DFT results

Crystal & Case & Theory & N↑ − N↓ at 2 Å separation & N↑ − N↓ at 2.2 Å separation & N↑ − N↓ at 2.4 Å separation & N↑ − N↓ at 2.6 Å separation & N↑ − N↓ at 2.8 Å separation & N↑ − N↓ at 3 Å separation \\
\hline
isolated neutral Ne–Os diatomic system & for the lowest-energy unrestricted determinant found & scalar-relativistic r2SCAN & 4 & 4 & 4 & 4 & 4 & 4 \\